Formula  Space group  Method  Result
tetragonal YNbPt6  No. 123  r²SCAN  electrons per atom (filled shells, Y 4d) 2.2; band centre from the Fermi level (filled shells, Y 4d) -4.08 eV; electrons per atom (filled shells, Nb 4d) 4.0; band centre from the Fermi level (filled shells, Nb 4d) -4.35 eV; electrons per atom (filled shells, Pt 5d) 8.9; band centre from the Fermi level (filled shells, Pt 5d) -4.01 eV
trigonal Y2ScN3  No. 164  r2SCAN shifted to the HSE06 gap  theoretical onset above band gap 0.65 eV; onset of direct absorption at 10 per μm 1.78 eV; direct absorption at 589 nm 18 per μm; efficiency of an ideal solar cell 0.5 μm thick by direct absorption 15.1 %
tetragonal Y4PdAl3  No. 123  r²SCAN  reflectance (450 nm) 55 %; reflectance (550 nm) 59 %; reflectance (633 nm) 61 %; reflectance (650 nm) 61 %
tetragonal MnPt9Sn2  No. 123  r²SCAN  mean Bader basin volume (Mn) 9.7 Å³; mean Bader basin volume (Pt) 17.1 Å³; mean Bader basin volume (Sn) 13.4 Å³